| Formula | Symmetry | Case | Method | Remark | Shortest wavelength at which a waveguide's dispersion is anomalous [nm] |
|---|---|---|---|---|---|
| HfTe₃O₈ | Ia3̄ | - | MPB, on r2SCAN with the gap of HSE06 | - | 656 |
| CaPbTe2 | R-3m | - | MPB, on r2SCAN+rVV10 with the gap of HSE06 | - | 767 |
| ScInTe3 | Cmc21 | - | MPB, on r2SCAN with the gap of HSE06 | the shortest wavelength that was tried | 1077 |
| barium hafnium sulfide Ba₂HfS₄ | I4/mmm | - | MPB, on r2SCAN+rVV10 with the gap of HSE06 | - | 952 |
| NaZn2GaTe4 | I-4 | - | MPB, on r2SCAN with the gap of HSE06 | - | 1063 |
| LaTiSbO₆ | P312 | - | MPB, on r2SCAN with the gap of HSE06 | - | 634 |
| lithium molybdenum nitride Li₃MoN₃ | Cmc2₁ | - | MPB, on r2SCAN with the gap of HSE06 | - | 756 |
| Zn5Te4Se | P3m1 | - | MPB, on r2SCAN+rVV10 with the gap of HSE06 | - | 911 |
| Sr4Ti3O10 | I4/mmm | - | MPB, on r2SCAN with the gap of HSE06 | - | 686 |
| titanium tin oxide Ti₄SnO₁₀ | P1̄ | - | MPB, on r2SCAN with the gap of HSE06 | - | 640 |
| Pb3TiO5 | Pmmn | - | MPB, on r2SCAN with the gap of HSE06 | - | 715 |
| Zn₅Se₄S | I4̄ | - | MPB, on r2SCAN+rVV10 with the gap of HSE06 | - | 731 |
| hexagonal germanium dioxide | - | gap: G0W0 | MPB, on r2SCAN with the gap of G0W0@r2SCAN | - | 621 |
| Sr4ZrTi3O12 | I4mm | gap: own | MPB, on r2SCAN | - | 796 |
| 1:2 ordered perovskite barium magnesium tantalate | - | - | MPB, on r2SCAN with the gap of HSE06 | - | 586 |
| Zn2SnO4 | P4122 | - | MPB, on r2SCAN with the gap of HSE06 | - | 679 |
| lanthanum tantalum tungsten oxide La₇Ta₃W₄O₃₀ | P1̄ | - | MPB, on r2SCAN with the gap of HSE06 | - | 580 |
| BaZnO₂ (barium zincate) | P3₁21 | - | MPB, on r2SCAN with the gap of HSE06 | - | 700 |
| Zn3Al2S6 | R3 | - | MPB, on r2SCAN+rVV10 with the gap of HSE06 | - | 642 |
| K₂Ti(AsO₄)₂ | P3̄ | gap: G0W0 | MPB, on r2SCAN with the gap of G0W0@r2SCAN | - | 750 |
| ZrOTe | P4/nmm | - | MPB, on r2SCAN with the gap of HSE06 | the shortest wavelength that was tried | 1016 |
| magnesium zirconium oxide MgZr₂O₅ | Cmcm | - | MPB, on r2SCAN with the gap of HSE06 | - | 589 |
| zinc tantalum nitride Zn₂TaN₃ | Cmc2₁ | gap: G0W0 | MPB, on r2SCAN with the gap of G0W0@r2SCAN | - | 585 |
| barium zirconium titanium oxide Ba₄ZrTi₃O₁₂ | I4mm | - | MPB, on r2SCAN with the gap of HSE06 | - | 662 |
| BS (boron monosulfide) | R3m | - | MPB, on r2SCAN with the gap of HSE06 | - | 509 |
| In₂GeTe₄ | I4̄ | - | MPB, on r2SCAN+rVV10 with the gap of HSE06 | the shortest wavelength that was tried | 1303 |
| calcium niobium oxide Ca₄Nb₂O₉ | P2₁/c | - | MPB, on r2SCAN with the gap of HSE06 | - | 632 |
| Ca₂TiSnSi₂O₁₀ | P1̄ | - | MPB, on r2SCAN with the gap of HSE06 | - | 663 |
| bismuth indium oxide Bi₃InO₆ | R3̄ | - | MPB, on r2SCAN with the gap of HSE06 | - | 740 |
| weberite-type La₃TaO₇ | - | gap: own | MPB, on r2SCAN | - | 650 |
| alpha-strontium metasilicate | C2/c | - | MPB, on r2SCAN with the gap of HSE06 | - | 640 |
| hexagonal antiperovskite Ba₃BiN | - | - | MPB, on r2SCAN+rVV10 with the gap of HSE06 | - | 1083 |